We ran r²SCAN on the ~[0.61 -0.59 0.55] fault (initially a 1/2[1 -1 1](2 3 1) APB) in RuAl (CsCl structure) (remark: not checked against measurements; it slid to another displacement vector as it relaxed) and found that its anti-phase boundary energy is 0.856 J m⁻².
We ran r²SCAN on the (3 1 0) anti-phase boundary with a 1/2[1 -1 1] shift in CsCl-structured RhAl (remark: not checked against measurements) and found that its anti-phase boundary energy is 1.953 J m⁻².
We ran RPBE on the scandium-rich antiphase boundary in CsCl-type ScAl lying on (2 1 0) with a phase shift of 1/2[1 -1 1] (remark: not checked against measurements) and found that its APBE at the chemical potential of elemental Al is 0.724 J m⁻².
When the ~[0.28 -0.32 0.39] fault (initially a 1/2[1 -1 1](2 3 1) APB) in IrAl (CsCl structure) is calculated with GGA-PBEsol (remark: not checked against measurements; it slid to another displacement vector as it relaxed), the anti-phase boundary energy is 0.876 J m⁻².